{"compound": "bare Au(111)", "system": "ordered monolayer of the amine C18H39N (R-NH2 → RNH2*, R = octadecyl), 5.49 molecules per nm², 2 per cell", "method": "optB88-vdW on rev-vdW-DF2 geometries", "remark": "this kind of calculation missed its lab check; such changes were mostly too negative; noisy by about 0.05 eV; without the herringbone reconstruction; not every molecule is bonded to the surface", "work function difference (coated minus uncoated) [eV]": -2.17}
{"compound": "bare Mo₂N(001) in its β phase", "system": "ordered monolayer of the carboxylic acid C9H18O2 (R-COOH → RCOO* + ½ H2, R = octyl), grafting density 5.54 molecules/nm², 1 per simulation cell", "method": "r²SCAN+rVV10 on rev-vdW-DF2 geometries", "remark": "this kind of calculation missed its lab check; r2SCAN+rVV10's magnetism here may be an artefact; such changes were mostly too negative", "work function difference (coated minus uncoated) [eV]": -0.90}
{"compound": "clean RuAl(110) surface", "system": "ordered monolayer of the sulfonic acid C6H6O3S (R-SO3H → RSO3* + ½ H2, R = phenyl), grafting density 3.99 molecules/nm², 2 per simulation cell", "method": "BEEF-vdW on rev-vdW-DF2 geometries", "remark": "this kind of calculation missed its lab check; r2SCAN+rVV10's magnetism here may be an artefact; such changes were mostly too negative", "work function difference (coated minus uncoated) [eV]": -2.32}
{"compound": "clean silver (111) surface", "system": "ordered monolayer of the sulfonic acid C6H6O3S (R-SO3H → RSO3* + ½ H2, R = phenyl), grafting density 4.63 molecules/nm², 2 per simulation cell", "method": "BEEF-vdW on rev-vdW-DF2 geometries", "remark": "this kind of calculation missed its lab check; such changes were mostly too negative", "work function difference (coated minus uncoated) [eV]": -0.88}
{"compound": "clean AlN(101̄0) surface", "system": "ordered monolayer of the thiol C2H6S (R-SH → RS* + H*, R = ethyl, H* on a surface anion), grafting density 4.32 molecules/nm², 2 per simulation cell", "method": "r²SCAN+rVV10 on rev-vdW-DF2 geometries", "remark": "this kind of calculation missed its lab check; such changes were mostly too negative", "surface-dipole contribution to the work function change on coating (vacuum-level step, no band bending) [eV]": -0.47}
{"compound": "bare Ga₂O₃(010) in its β phase", "system": "ordered monolayer of the amine C12H27N (R-NH2 → RNH2*, R = dodecyl), grafting density 2.91 molecules/nm², 2 per simulation cell", "method": "optB88-vdW on rev-vdW-DF2 geometries", "remark": "this kind of calculation missed its lab check; such changes were mostly too negative; includes a rearrangement of the surface", "surface-dipole contribution to the work function change on coating (vacuum-level step, no band bending) [eV]": -1.88}
{"compound": "clean GaN(101̄0) surface", "system": "ordered monolayer of the alcohol C18H38O (R-OH → RO* + H*, R = octadecyl, H* on a surface anion), grafting density 4.06 molecules/nm², 2 per simulation cell", "method": "rev-vdW-DF2", "remark": "this kind of calculation missed its lab check; such changes were mostly too negative", "surface-dipole contribution to the work function change on coating (vacuum-level step, no band bending) [eV]": -0.36}
{"compound": "clean TiO₂ anatase (101)", "system": "ordered monolayer of the carboxylic acid C9H18O2 (R-COOH → RCOO* + H*, R = octyl, H* on a surface anion), grafting density 5.17 molecules/nm², 2 per simulation cell", "method": "r²SCAN+rVV10 on rev-vdW-DF2 geometries", "remark": "this kind of calculation missed its lab check; such changes were mostly too negative", "surface-dipole contribution to the work function change on coating (vacuum-level step, no band bending) [eV]": -0.77}
{"compound": "clean rhodium (111) surface", "system": "ordered monolayer of the alcohol C18H38O (R-OH → RO* + ½ H2, R = octadecyl), grafting density 4.02 molecules/nm², 1 per simulation cell", "method": "r²SCAN+rVV10 on rev-vdW-DF2 geometries", "remark": "this kind of calculation missed its lab check; such changes were mostly too negative", "work function difference (coated minus uncoated) [eV]": -1.97}
{"compound": "bare Ir(111)", "system": "ordered monolayer of the alkyne C6H10 (R-C≡CH → RCC* + ½ H2, R = butyl), 5.24 molecules per nm², 1 per cell", "method": "optB88-vdW on rev-vdW-DF2 geometries", "remark": "this kind of calculation missed its lab check; such changes were mostly too negative; noisy by about 0.05 eV", "work function difference (coated minus uncoated) [eV]": -2.56}
{"compound": "bare rutile SnO2(110)", "system": "ordered monolayer of the thiol C6H6S (R-SH → RS* + H*, R = phenyl, H* on a surface anion), 2.33 molecules per nm², 1 per cell", "method": "optB88-vdW on rev-vdW-DF2 geometries", "remark": "this kind of calculation missed its lab check; sensitive to the slab's thickness; such changes were mostly too negative", "surface-dipole contribution to the work function change on coating (vacuum-level step, no band bending) [eV]": -1.20}
{"compound": "clean Cu₂O(111) surface", "system": "ordered monolayer of the carboxylic acid C7HF5O2 (R-COOH → RCOO* + H*, R = pentafluorophenyl, H* on a surface anion), grafting density 2.15 molecules/nm², 2 per simulation cell", "method": "optB88-vdW on rev-vdW-DF2 geometries", "remark": "this kind of calculation missed its lab check; such changes were mostly too negative; a non-stoichiometric surface may be more stable; protons moved, so the layer isn't quite the equation's product; includes a rearrangement of the surface", "surface-dipole contribution to the work function change on coating (vacuum-level step, no band bending) [eV]": 0.14}